Calculated properties

compound  symmetry  system  functional  result
RbInS2  I4/mcm  -  DFT-PBEsol  bulk modulus K 25 GPa
tetragonal BaNiSn₂Ge  I4mm  using the SrNiSn₂Ge cell parameters  HISS  mean density of states in a window of roughly ±0.2 eV centred on EF 0.276 states/eV per atom
Al5AsSb4  R3m  -  MACE-MPA-0 (machine-learned potential)  lowest optical phonon frequency at Γ (imaginary shown as negative) 37.94 cm-1
rhombohedral ordered Hg₀.₇₅Zn₀.₂₅Te  R3m  -  SevenNet-0 (machine-learned potential)  lowest optical phonon frequency at Γ (imaginary shown as negative) 17.44 cm-1